Calculated properties

compound, method, nearest-neighbour distance to W at the saddle point for the most facile hop [Å], h_TS of the easiest hop (zero at the clean surface's outermost atom) [Å], Bader charge at the saddle point for the most favorable hop [e], "absolute value of the Hirshfeld-projected spin moment on the adatom, easiest-hop TS [μ_B]"
single Cl adatom on the bare W termination of WC(0001), r2SCAN+rVV10, 2.50, 2.02, -0.63, 0.00